Relaxed structures from a DFT study of a Ge dangling bond (backed by two Ge and one Si) near the interface of SiO2 on relaxed Si0.25Ge0.75(001)

They can include metastable forms and reference structures, such as a clean host or a free molecule. Learned potentials proposed many of the starting structures, and made any amorphous part.

A reaction's end (Ge70H4O72Si66), relaxed in HSE06:
212
Lattice="11.2212 0 0 0 11.2212 0 0.0683 0.5976 30.4881" pbc="T T T"
O 10.594 5.574 0.14
Ge 6.914 1.448 0.318
O 11.191 0.336 0.405
Ge 1.695 7.44 0.53
O 5.466 9.396 0.63
Si 5.24 10.989 0.626
Si 4.815 4.828 0.769
Si 6.692 6.388 0.766
O 3.65 11.145 0.805
Si 0.984 1.533 0.857
Si 9.646 4.528 0.943
Si 10.114 10.407 0.855
Si 5.951 8.355 1.833
Ge 2.93 5.838 1.916
Ge 8.341 0.239 2.029
Ge 5.702 2.939 1.975
Ge 0.115 8.674 1.998
Si 2.692 0.486 2.057
Ge 11.057 3.073 2.155
Ge 8.318 5.782 2.377
Ge 4.31 7.283 3.343
Ge 1.471 4.441 3.378
Ge 7.112 9.859 3.387
Ge 1.542 10.054 3.419
Ge 9.712 1.61 3.548
Ge 4.184 1.713 3.455
Ge 9.873 7.311 3.465
Ge 7.008 4.221 3.635
Ge 5.602 0.12 4.725
Ge 0.014 0.17 4.82
Ge 0.036 5.816 4.811
Ge 5.577 5.775 4.845
Si 2.925 8.653 4.795
Si 2.822 3.081 4.854
Si 8.504 8.639 4.893
Si 8.446 2.968 5.017
Ge 7.005 1.521 6.224
Ge 1.432 1.631 6.183
Si 4.179 4.42 6.244
Si 9.864 4.409 6.229
Ge 7.069 7.199 6.186
Ge 1.477 7.253 6.162
Si 4.24 10.008 6.189
Si 9.855 10.013 6.239
Ge 2.849 0.188 7.573
Ge 8.454 0.156 7.625
Ge 0.021 3.016 7.605
Ge 5.591 2.99 7.585
Ge 2.818 5.819 7.615
Ge 8.463 5.787 7.605
Ge 0.036 8.624 7.6
Ge 5.636 8.627 7.57
Ge 4.202 1.609 9.036
Ge 9.836 1.609 9.023
Ge 1.433 4.389 9.033
Ge 7.052 4.362 9.008
Ge 4.223 7.24 9.009
Ge 9.83 7.223 9.028
Ge 1.459 10.005 9.027
Ge 7.045 9.982 9.031
Si 2.838 3.022 10.417
Si 8.463 2.998 10.403
Ge 5.607 5.782 10.389
Ge 11.207 5.765 10.422
Si 2.854 8.621 10.417
Si 8.428 8.612 10.409
Ge 5.627 11.404 10.425
Ge 11.242 11.404 10.43
Si 9.8 9.985 11.743
Ge 1.456 1.636 11.81
Ge 7.074 1.626 11.794
Si 4.207 4.397 11.77
Si 9.81 4.356 11.789
Ge 1.443 7.184 11.763
Ge 7.021 7.208 11.781
Si 4.229 9.992 11.774
Ge 8.411 5.748 13.148
Ge 11.165 8.562 13.086
Ge 11.23 3.034 13.216
Ge 5.648 3.081 13.154
Ge 2.819 5.745 13.197
Ge 5.575 8.597 13.195
Ge 2.892 11.407 13.161
Ge 8.471 11.386 13.174
Ge 1.374 9.969 14.414
Ge 4.331 1.633 14.562
Ge 9.823 1.62 14.615
Ge 9.816 7.116 14.554
Ge 4.122 7.215 14.634
Ge 7.077 9.946 14.571
Ge 1.435 4.378 14.707
Ge 6.985 4.484 14.675
Si 2.641 8.614 15.919
Si 8.488 8.555 15.929
Ge 0.053 11.36 15.922
Si 2.869 2.904 16.001
Si 8.416 3.037 15.962
Ge 5.739 11.391 15.976
Ge 11.229 5.842 16.118
Ge 5.552 5.942 16.124
Si 2.015 0.895 17.046
Ge 3.747 10.405 17.006
Si 10.296 9.53 17.1
Si 7.199 1.574 17.306
Si 4.252 4.312 17.34
Si 0.815 7.85 17.257
Ge 9.911 4.207 17.448
Si 7.04 7.402 17.414
H 10.926 3.159 17.926
O 8.387 0.916 18.257
O 7.763 6.286 18.333
Si 5.523 2.682 18.485
O 3.291 5.076 18.471
O 6.447 8.519 18.474
H 3.937 10.068 18.484
O 9.861 9.962 18.632
O 1.804 0.865 18.696
O 4.331 1.615 18.864
O 1.007 7.7 18.905
Si 8.885 5.496 19.175
Si 8.956 11.092 19.348
Si 2.909 1.584 19.63
O 0.889 5.198 19.605
Si 2.384 4.622 19.731
O 9.941 6.586 19.759
O 2.302 3.043 19.862
O 6.149 3.174 19.894
Si 0.319 6.674 19.951
Si 6.62 9.153 19.956
O 7.652 10.387 19.996
O 8.133 4.804 20.434
O 9.886 0.619 20.458
O 5.184 9.679 20.513
Si 6.695 4.26 20.932
O 3.18 0.891 21.037
O 5.582 5.43 21.023
O 7.152 8.032 21.014
O 2.979 5.147 21.122
O 3.959 7.517 21.313
O 0.663 7.075 21.47
Si 4.222 5.971 21.69
Si 4.414 8.995 21.772
Si 10.513 11.444 21.903
O 0.906 11.413 22.036
O 10.015 9.933 22.155
O 6.905 3.489 22.32
O 3.14 9.849 22.266
Si 2.502 11.349 22.268
Si 6.941 7.991 22.622
O 5.543 8.775 22.939
O 9.922 1.216 23.025
Si 0.486 6.819 23.049
O 6.913 6.462 23.131
O 4.22 5.763 23.291
O 10.988 5.415 23.387
O 8.143 8.669 23.414
Si 9.675 9.108 23.487
O 2.917 0.855 23.645
O 10.744 7.939 23.667
Si 6.567 3.018 23.815
O 1.905 6.873 23.801
O 5.155 2.249 23.878
Si 9.303 1.91 24.341
O 7.689 1.955 24.286
O 9.83 3.408 24.411
Si 3.184 6.166 24.467
Si 7.168 5.864 24.618
Si 4.049 1.381 24.669
O 6.563 4.363 24.729
Si 10.123 4.949 24.669
O 8.759 5.793 24.839
O 9.765 10.008 24.786
O 2.811 4.832 25.279
O 4.716 11.348 25.444
O 3.876 7.221 25.461
O 9.756 1.161 25.701
O 6.495 6.89 25.673
O 3.358 2.327 25.773
O 10.96 5.133 26.033
Si 10.278 10.886 25.994
O 0.676 10.832 26.095
Si 3.284 3.797 26.418
Si 5.167 7.495 26.388
O 5.208 9.082 26.656
Si 4.569 10.554 26.85
O 4.685 4.219 27.091
O 3.014 10.533 27.306
O 9.663 10.276 27.359
Si 1.503 11.047 27.477
O 2.235 3.797 27.619
Si 10.751 5.079 27.627
O 5.037 6.724 27.803
O 1.338 1.373 27.858
O 9.252 5.581 27.996
H 6.272 11.491 27.975
O 5.334 11.319 28.068
O 10.988 3.565 28.191
Si 5.256 5.179 28.254
O 0.604 6.094 28.303
Si 1.218 2.864 28.427
O 6.818 4.774 28.381
O 0.748 10.185 28.624
Si 10.396 9.756 28.703
O 10.393 8.164 28.905
Si 8.088 5.446 29.106
Si 0.214 7.079 29.537
O 4.539 5.002 29.69
O 7.553 6.845 29.777
O 9.6 10.43 29.927
O 1.614 2.845 29.988
O 8.682 4.497 30.299
H 2.771 9.052 30.477

A reaction's end (Ge70H4O72Si66), relaxed in r2SCAN:
212
Lattice="11.2212 0 0 0 11.2212 0 0.0683 0.5976 30.4881" pbc="T T T"
H 2.714 8.468 -0.002
O 10.617 5.568 0.133
Ge 6.914 1.446 0.323
O 11.194 0.343 0.388
Ge 1.705 7.448 0.524
O 5.473 9.403 0.613
Si 5.242 10.999 0.599
Si 6.696 6.393 0.745
Si 4.818 4.824 0.754
Si 10.116 10.412 0.849
O 3.647 11.158 0.773
Si 0.988 1.539 0.858
Si 9.656 4.527 0.932
Si 5.957 8.359 1.819
Ge 2.936 5.837 1.906
Ge 8.349 0.239 2.029
Si 2.7 0.485 2.045
Ge 5.704 2.944 1.974
Ge 0.118 8.678 1.99
Ge 11.058 3.073 2.154
Ge 8.321 5.783 2.358
Ge 4.318 7.282 3.334
Ge 4.19 1.708 3.45
Ge 1.475 4.443 3.372
Ge 7.113 9.86 3.382
Ge 1.55 10.053 3.41
Ge 9.719 1.611 3.549
Ge 9.876 7.307 3.455
Ge 7.017 4.228 3.63
Ge 5.608 0.121 4.728
Ge 0.023 0.169 4.817
Si 2.827 3.078 4.847
Ge 0.041 5.817 4.807
Ge 5.583 5.776 4.843
Si 2.929 8.65 4.788
Si 8.508 8.639 4.885
Si 8.45 2.969 5.014
Ge 7.011 1.524 6.225
Ge 1.438 1.631 6.182
Si 4.185 4.418 6.24
Si 9.87 4.409 6.229
Ge 7.075 7.2 6.185
Ge 1.481 7.252 6.159
Si 4.245 10.006 6.189
Si 9.861 10.011 6.236
Ge 2.854 0.187 7.573
Ge 8.46 0.156 7.624
Ge 0.026 3.015 7.606
Ge 5.596 2.99 7.587
Ge 2.823 5.818 7.613
Ge 8.468 5.788 7.606
Ge 0.041 8.623 7.599
Ge 5.641 8.626 7.572
Ge 4.208 1.606 9.036
Ge 9.841 1.607 9.024
Ge 1.438 4.39 9.033
Ge 7.057 4.361 9.009
Ge 4.228 7.237 9.01
Ge 9.836 7.221 9.028
Ge 1.463 10.004 9.028
Ge 7.05 9.983 9.031
Si 2.844 3.021 10.417
Si 8.467 2.996 10.406
Ge 5.612 5.78 10.392
Ge 11.212 5.764 10.425
Si 2.858 8.619 10.419
Si 8.433 8.612 10.41
Ge 0.025 11.401 10.433
Ge 5.632 11.403 10.428
Si 9.805 9.984 11.75
Ge 1.461 1.636 11.81
Ge 7.078 1.625 11.8
Si 4.212 4.395 11.776
Si 9.815 4.355 11.794
Ge 1.446 7.183 11.767
Ge 7.027 7.207 11.781
Si 4.235 9.991 11.779
Ge 11.17 8.56 13.093
Ge 11.236 3.03 13.221
Ge 5.652 3.079 13.163
Ge 2.822 5.743 13.202
Ge 8.415 5.748 13.153
Ge 5.583 8.594 13.197
Ge 2.895 11.408 13.164
Ge 8.475 11.386 13.182
Ge 1.378 9.97 14.418
Ge 4.333 1.632 14.571
Ge 9.83 1.618 14.623
Ge 9.821 7.112 14.561
Ge 4.13 7.211 14.634
Ge 7.08 9.943 14.578
Ge 1.44 4.372 14.715
Ge 6.989 4.485 14.681
Si 2.652 8.612 15.919
Si 8.492 8.552 15.937
Ge 0.055 11.355 15.937
Si 2.872 2.901 16.019
Si 8.421 3.039 15.968
Ge 5.743 11.386 15.985
Ge 11.237 5.838 16.127
Ge 5.551 5.942 16.134
Ge 3.753 10.397 17.017
Si 2.016 0.887 17.066
Si 10.3 9.521 17.114
Si 7.206 1.569 17.309
Si 0.83 7.847 17.261
Si 4.256 4.316 17.36
Si 7.035 7.407 17.423
Ge 9.905 4.214 17.461
H 10.921 3.167 17.944
O 8.406 0.904 18.247
O 7.744 6.291 18.359
Si 5.538 2.682 18.5
O 3.294 5.081 18.494
O 6.442 8.534 18.478
H 3.944 10.062 18.495
O 1.813 0.847 18.719
O 9.869 9.942 18.653
O 4.345 1.617 18.894
O 1.034 7.704 18.909
Si 8.886 5.511 19.188
Si 8.965 11.087 19.353
O 0.885 5.202 19.627
Si 2.916 1.579 19.65
O 9.947 6.614 19.749
Si 2.38 4.619 19.751
O 2.296 3.037 19.872
O 6.188 3.171 19.902
Si 0.327 6.688 19.956
Si 6.622 9.159 19.965
O 7.655 10.396 20.009
O 9.896 0.624 20.457
O 8.151 4.827 20.466
O 5.188 9.684 20.537
Si 6.708 4.272 20.944
O 5.581 5.435 21.006
O 7.16 8.025 21.013
O 3.187 0.885 21.061
O 2.974 5.134 21.15
O 3.948 7.512 21.308
O 0.668 7.105 21.472
Si 4.225 5.968 21.693
Si 4.414 8.984 21.787
Si 10.511 11.438 21.906
O 0.905 11.397 22.048
O 9.999 9.926 22.145
O 6.902 3.505 22.338
O 3.142 9.838 22.292
Si 2.503 11.339 22.288
Si 6.949 7.966 22.623
O 9.92 1.213 23.028
O 5.545 8.741 22.953
O 6.929 6.431 23.123
Si 0.499 6.835 23.052
O 4.251 5.768 23.297
O 10.992 5.431 23.377
O 8.152 8.639 23.426
Si 9.677 9.108 23.491
O 2.912 0.849 23.667
O 10.771 7.962 23.69
Si 6.565 3.023 23.832
O 1.926 6.874 23.79
O 5.14 2.271 23.894
O 7.679 1.943 24.291
Si 9.297 1.916 24.34
O 9.807 3.423 24.389
Si 3.199 6.161 24.466
Si 7.181 5.865 24.626
Si 4.047 1.382 24.684
Si 10.13 4.958 24.663
O 6.582 4.361 24.759
O 9.752 10.038 24.773
O 8.776 5.817 24.854
O 2.811 4.815 25.259
O 3.875 7.211 25.479
O 4.737 11.353 25.451
O 9.767 1.184 25.708
O 6.502 6.902 25.667
O 3.347 2.311 25.801
O 10.986 5.121 26.021
Si 10.28 10.9 25.99
O 0.679 10.84 26.09
Si 3.283 3.797 26.416
Si 5.173 7.498 26.395
O 5.212 9.086 26.664
Si 4.574 10.559 26.858
O 4.694 4.228 27.069
O 3.015 10.54 27.304
O 9.664 10.279 27.352
Si 1.504 11.058 27.476
O 2.241 3.817 27.626
Si 10.765 5.088 27.617
O 5.053 6.728 27.814
O 1.339 1.386 27.861
O 9.263 5.596 27.973
H 6.264 11.516 28.005
O 5.325 11.326 28.089
O 10.993 3.579 28.203
Si 5.268 5.174 28.243
O 0.619 6.111 28.288
Si 1.225 2.878 28.434
O 6.832 4.769 28.362
O 0.748 10.194 28.626
Si 10.395 9.762 28.701
O 10.392 8.168 28.91
Si 8.1 5.449 29.086
Si 0.228 7.087 29.532
O 4.545 4.977 29.677
O 7.563 6.85 29.756
O 9.591 10.438 29.923
O 1.628 2.859 29.995
O 8.699 4.501 30.28
